DFT results

Within r2SCAN+rVV10, Sn(NMe2)4 adsorbed on bare In0.5Ga0.5As(110) (coverage 0.51 per nm², intact) (remark: partly dissociated, with a bond stretched by over 18%; the alloy is an ordered stand-in) is found to have a shortest bond from adsorbate Sn to surface As of 2.63 Å, a shortest bond from adsorbate N to surface In of 2.29 Å, a shortest bond from adsorbate N to surface Ga of 2.01 Å, a largest change in Sn-N bond length on adsorption of 0.546 Å, a largest change in C-N bond length on adsorption of -0.020 Å and a largest change in C-H bond length on adsorption of 0.016 Å.